SrGa2Se2S2 [Cccm] by r²SCAN+rVV10 shifted to the HSE06 gap → n (E ∥ a, λ = 589 nm) 2.55, n (E ∥ b, λ = 589 nm) 2.29, refractive index n in the crystallographic c direction at λ = 589 nm 2.42
Ag3MnO4 [C2/c] by r²SCAN+U → average spin moment ms per Mn site including the moments it induces 2 μB